Calculated properties

According to r2SCAN, Sr₂PdZn₅ [Cmcm] has a Sr 4d PDOS at E_F (states/eV/Sr atom) of 0.69, a Pd 4d PDOS at E_F (states/eV/Pd atom) of 0.14 and a Zn 3d PDOS at E_F (states/eV/Zn atom) of 0.006.
According to r2SCAN, Ca₃Cu₇Ga₂ [R3̄m] has an Im ε_inter at ħω = 0.5 eV of 167, an Im ε_inter at ħω = 0.75 eV of 77, an Im ε_inter at ħω = 1 eV of 39, an Im ε_inter at ħω = 1.25 eV of 25, an Im ε_inter at ħω = 1.5 eV of 18 and an Im ε_inter at ħω = 2 eV of 12.
According to r2SCAN, AgV₂S₄ [C2/m] has an Ag 4d PDOS per atom integrated over occupied states of 9.8, an occupied Ag 4d band center relative to the Fermi level of -3.83 eV, a V 3d PDOS per atom integrated over occupied states of 3.7, an occupied V 3d band center relative to the Fermi level of -2.54 eV, a S 3p PDOS per atom integrated over occupied states of 4.6 and an occupied S 3p band center relative to the Fermi level of -3.62 eV.
At the r²SCAN+U level, CuPd3O6 [Cmmm] shows a mean atomic volume of 10.9 A^3/atom.
At the r2SCAN level, Ca₂Pd₇InP₃ [I4̄m2] shows a bare conduction-electron plasma energy E_p of 3.48 eV, a minimum Drude plasma frequency over polarization directions of 2.06 eV, a lowest bulk plasmon energy of 14.10 eV, a plasmonic figure of merit −ε′/ε″ at 633 nm of 0.12, a fraction of incident sunlight absorbed by an opaque specimen of 42 % and a visible transmittance T_vis at a film thickness of 10 nm of 31 %.
At the r²SCAN shifted to the HSE06 gap level, Ba2AlAmO5 [P21] shows a zero-frequency electronic refractive index of 2.01, an electronic part of the relative permittivity (ε_el) of 4.05, a refractive index at a wavelength of 589 nm of 2.19, a zero-frequency electronic birefringence Δn(0) of 0.245, a double refraction for 589 nm light of 0.447 and a direct optical absorption onset E_onset at 1 μm⁻¹ of 2.72 eV.
At the HSE06 level, Gd2(C3H2O6)3·6H2O [R32] shows a theoretical minimum direct band gap of 5.85 eV.
At the HSE06 level, CsK₂CeI₆ [R3] shows a largest absolute integrated magnetization in any Ce atomic sphere of 1.01 μB.
According to r2SCAN, MgCo₄P₂ [P4₂/mnm] has an Im ε_inter at ħω = 3 eV of 12 and an Im ε_inter at ħω = 5 eV of 6.7.
According to r²SCAN+rVV10, C12H16Cu3N16O2 [C2/m] has a m_e* (DOS) of 17 m₀, a N_C (300 K) of 1.7e+21 per cm³, an energy separation to the next conduction band of the same spin of 2.08 eV, a hole effective mass of 29 m₀, a hole density-of-states effective mass of 20 m₀ and a VB effective density of states at room temperature of 2.3e+21 per cm³.
At the r2SCAN level, Sc₄SiCBi [Cmcm] shows an elastic stiffness C44 of 32.6 GPa, an elastic stiffness C55 of 83.2 GPa and an elastic stiffness C66 of 31.7 GPa.
At the r2SCAN level, WRhPt₄ [Pmmm] shows a μ_0M_s of 0.18 T and an electron spin polarisation at ε_F of -3 %.